First-principles data

Within r2SCAN, a (100)-oriented CoPd2Pt surface (P4mm, No. 99) (terminated by half a plane of PdPt over CoPd) is found to have an outer atoms move out from slab middle (Pd) of -0.14 Å and an outer atoms move out from slab middle (Pt) of -0.18 Å.

Within r2SCAN, a (0001)-oriented Zr5Sn3 surface (P63/mcm, No. 193) (terminated by half a plane of Zr over Zr3Sn3) is found to have an outer atoms move out from slab middle (Zr) of -0.13 Å.

Within r2SCAN+U, the (01-1) surface of Hf2MoO6 (P-1) (ending in O over O and Hf2MoO2) is found to have an outer atoms move out from slab middle (O) of 0.13 Å.

Within r2SCAN, a (101)-oriented La3Co2B2N3 surface (I4/mmm, No. 139) (terminated by half a plane of N over La and Co) is found to have an outer atoms move out from slab middle (N) of -0.45 Å.

The (11-20) surface of V3S4 (P63/m) (ending in half a plane of S over V) was studied in r2SCAN, where its outer atoms move out from slab middle (S) equals 0.08 Å.

a (110)-oriented Zr3Se surface (P42/n, No. 86) (terminated by Zr over Zr and ZrSe) was studied in r2SCAN, where its outer atoms move out from slab middle (Zr) equals -0.21 Å.

a (100)-oriented yttrium diselenide surface (P21/c, No. 14) (terminated by half a plane of Se over Y) was studied in r2SCAN, where its outer atoms move out from slab middle (Se) equals -0.13 Å.

The (010) surface of Cd3SeS2 (Fdd2) (ending in Cd2SeS over Cd) was studied in r2SCAN+rVV10, where its outer atoms move out from slab middle (Cd) equals -0.48 Å, its outer atoms move out from slab middle (Se) equals 0.25 Å and its outer atoms move out from slab middle (S) equals 0.13 Å.

Within r2SCAN, a (110)-oriented Sr3Ta2O8 surface (C2/c, No. 15) (terminated by SrO2 over O) is found to have an outer atoms move out from slab middle (O) of -0.11 Å and an outer atoms move out from slab middle (Sr) of -0.20 Å.

Within r2SCAN, a (10-10)-oriented Y3Mg3Ir2Pd surface (P-62m, No. 189) (terminated by Y over Ir) is found to have an outer atoms move out from slab middle (Y) of -0.10 Å.

Within r2SCAN, a (010)-oriented CsCeF5 surface (P21/c, No. 14) (terminated by 2 Cs over 4 F) is found to have an outer atoms move out from slab middle (Cs) of -0.38 Å.

a (100)-oriented ordered Cd0.25Zn0.75Te surface (P-43m, No. 215) (terminated by half a plane of Zn over 2 Te) was studied in r2SCAN+rVV10, where its outer atoms move out from slab middle (Zn) equals -1.39 Å.